First-principles data

Compound; System; Functional; Remark; Shortest bond length Si-Ni [Å]; Longest bond length Si-Ni [Å]; Bond length Si-Si [Å]; Bond length Si-C (to the adsorbate) [Å]
clean (010) face of orthorhombic NiSi (Pnma, shortest axis b); "surface Si atom (bonded to 4 Ni and Si, and to C of the adsorbate; level with the adsorbate-free surface's top heavy atom; one of 3 alike) beside intact adsorbed benzene, coverage 0.89 per nm²"; r²SCAN+rVV10; "the thin slab distorts; the surface is metastable, as it has a lower form"; 2.25; 2.40; 2.47; 2.12